DFT results

[rigid-ion Morse (force field)] Zn5NiO6 (P3m1), under biaxial strain of +1% in the (0001) plane: E_strained − E_unstrained = 1.239 meV atom⁻¹, average in-plane stress (tensile positive) = 1.657 GPa
[DFT (LDA)] ordered AlP0.5As0.5 (R3m), +4.5% biaxial strain in (0001), no Poisson relaxation: E_strained − E_unstrained = 48.82 meV atom⁻¹, average in-plane stress (tensile positive) = 7.461 GPa
[rigid-ion Morse (force field)] ordered Zr0.75Ti0.25O2 (I-42m), under biaxial strain of -0.75% in the (001) plane: E_strained − E_unstrained = 2.495 meV atom⁻¹, average in-plane stress (tensile positive) = -4.819 GPa
[MEAM (force field)] wurtzite AlN (P63mc), +1.5% biaxial strain in the (0001) plane: E_strained − E_unstrained = 4.934 meV atom⁻¹, average in-plane stress (tensile positive) = 4.763 GPa
[SevenNet-l3i5 (machine-learned potential)] Mn2ZnTe4 (Fd-3m), under biaxial strain of -0.8% in the (110) plane: E_strained − E_unstrained = 0.939 meV atom⁻¹, average in-plane stress (tensile positive) = -0.683 GPa
[PBE+D3(BJ)] BiSb3Se2Te4 (Cm), +2.25% uniaxial strain along [010]: E_strained − E_unstrained = 2.527 meV atom⁻¹, uniaxial stress σ (positive in tension) = 1.192 GPa
[DFT-PBEsol] SiC2 (P-3m1), +0.5% biaxial strain in the (0001) plane: E_strained − E_unstrained = 0.432 meV atom⁻¹, average in-plane stress (tensile positive) = 2.706 GPa
[DFT-PBE] 10H-zinc monosulfide, under biaxial strain of +1% in the (10-10) plane: E_strained − E_unstrained = 1.602 meV atom⁻¹, average in-plane stress (tensile positive) = 1.271 GPa
[DFT-PBEsol] Si3Ge5 (Pmm2), -0.75% biaxial strain in the (100) plane: E_strained − E_unstrained = 1.383 meV atom⁻¹, average in-plane stress (tensile positive) = -1.350 GPa
[PET-OMat-S (machine-learned potential)] CrVSe2 (C2/m), -2.4% uniaxial strain parallel to [010] (remark: doubtful: it relaxed to a cell whose proportions differ from the given one's by over 8%): E_strained − E_unstrained = 3.070 meV atom⁻¹, uniaxial stress σ (positive in tension) = -2.333 GPa
[DFT-r2SCAN] elemental silicon (Si) (C2/m), +3.6% uniaxial strain parallel to [100]: E_strained − E_unstrained = 10.71 meV atom⁻¹, uniaxial stress σ (positive in tension) = 4.604 GPa
[DFT-PBE] ordered In0.5Al0.5P0.5Sb0.5 (R3m), +2% uniaxial strain parallel to [11-20]: E_strained − E_unstrained = 2.545 meV atom⁻¹, uniaxial stress σ (positive in tension) = 1.454 GPa
[DFT-PBE] Pb2ZrSnO6 (I4mm), +1% biaxial strain in the (001) plane: E_strained − E_unstrained = 1.855 meV atom⁻¹, average in-plane stress (tensile positive) = 2.271 GPa
[DFT (LDA)] In4NAs3 (Pmm2), +1% biaxial strain in the (010) plane: E_strained − E_unstrained = 1.739 meV atom⁻¹, average in-plane stress (tensile positive) = 1.261 GPa
[MS2] MgLiAs (F-43m), +0.75% uniaxial strain parallel to [001]: E_strained − E_unstrained = 0.277 meV atom⁻¹, uniaxial stress σ (positive in tension) = 0.681 GPa
[PBE+D3(BJ)] CaGa2As2 (R-3m), +2% uniaxial strain along [11-20]: E_strained − E_unstrained = 2.766 meV atom⁻¹, uniaxial stress σ (positive in tension) = 1.916 GPa
[DFT-PBEsol] NiCo4Si10 (I4/mmm), under biaxial strain of -2% in the (110) plane: E_strained − E_unstrained = 6.938 meV atom⁻¹, average in-plane stress (tensile positive) = -4.509 GPa
[DFT-PBEsol] ordered Hf0.5Zr0.5GeO4 (P2), under biaxial strain of +0.5% in the (100) plane: E_strained − E_unstrained = 0.396 meV atom⁻¹, average in-plane stress (tensile positive) = 1.040 GPa
[PET-OMat-S+D3(BJ) (machine-learned potential)] Sb4SeTe5 (P1), +3% biaxial strain in the (100) plane: E_strained − E_unstrained = 8.594 meV atom⁻¹, average in-plane stress (tensile positive) = 1.378 GPa
[Tersoff (force field)] ordered Ge0.125Si0.875 (R3m), under biaxial strain of -3% in the (0001) plane: E_strained − E_unstrained = 25.00 meV atom⁻¹, average in-plane stress (tensile positive) = -6.758 GPa
[DFT-PBE] antifluorite sodium monoxide, -2.4% uniaxial strain parallel to [111]: E_strained − E_unstrained = 1.784 meV atom⁻¹, uniaxial stress σ (positive in tension) = -1.590 GPa
[SevenNet-0+D3(BJ) (machine-learned potential)] PbCdO2, two-dimensional structure, isotropic in-plane strain of -2%: E_strained − E_unstrained = 5.327 meV atom⁻¹, avg. in-plane σ2D (tension > 0) = -0.986 N/m
[SevenNet-0+D3(BJ) (machine-learned potential)] ditantalum pentoxide (Ta2O5) (Pmmn), +1.5% biaxial strain in (100), no Poisson relaxation (remark: doubtful): E_strained − E_unstrained = 8.494 meV atom⁻¹, average in-plane stress (tensile positive) = 5.984 GPa
[DFT-PBEsol] HfTiO4 (P21), -1.6% biaxial strain in the (001) plane: E_strained − E_unstrained = 7.551 meV atom⁻¹, average in-plane stress (tensile positive) = -7.077 GPa
[PET-OMAD-S (machine-learned potential)] ordered In0.25Ga0.25Al0.5Sb (Pm), -1% uniaxial strain parallel to [001]: E_strained − E_unstrained = 0.653 meV atom⁻¹, uniaxial stress σ (positive in tension) = -0.700 GPa
[CHGNet 0.3.0 (machine-learned potential)] spinel CdIn2O4 (Fd-3m), -3% biaxial strain in the (110) plane, other dimensions held: E_strained − E_unstrained = 22.00 meV atom⁻¹, average in-plane stress (tensile positive) = -9.476 GPa
[SevenNet-0 (machine-learned potential)] ordered Sn0.5Ge0.25Si0.25O2 (Cmm2), -3% uniaxial strain parallel to [001]: E_strained − E_unstrained = 10.71 meV atom⁻¹, uniaxial stress σ (positive in tension) = -10.95 GPa
[MACE-MPA-0+D3(BJ) (machine-learned potential)] wurtzite aluminum monophosphide, under biaxial strain of -1.2% in the (11-20) plane: E_strained − E_unstrained = 3.053 meV atom⁻¹, average in-plane stress (tensile positive) = -1.994 GPa
[SevenNet-0 (machine-learned potential)] Mo2SSe3, sheet, +4% uniaxial strain along a shortest lattice vector: E_strained − E_unstrained = 10.07 meV atom⁻¹, σ2D (uniaxial, tensile positive) = 2.568 N/m
[MACE-MPA-0+D3(BJ) (machine-learned potential)] TiLa2MgO6 (P21/c), +2% uniaxial strain parallel to [100]: E_strained − E_unstrained = 3.373 meV atom⁻¹, uniaxial stress σ (positive in tension) = 4.482 GPa
[CHGNet 0.3.0 (machine-learned potential)] WNbSe3S, two-dimensional structure, isotropic in-plane strain of +0.8%: E_strained − E_unstrained = 1.444 meV atom⁻¹, avg. in-plane σ2D (tension > 0) = 0.838 N/m
[DFT-PBEsol] ordered Ga2.5Al0.5N2As (P3m1), +2.25% shear, axes [0001] and [1-100]: E_strained − E_unstrained = 0.952 meV atom⁻¹, shear stress τ = 0.939 GPa